formula, space group, system, functional, N(E) within ~0.2 eV of EF [states/eV per atom]
La2ScGe2, P4/mbm, "(100) surface, 7.5 Å film", DFT (r2SCAN), 1.250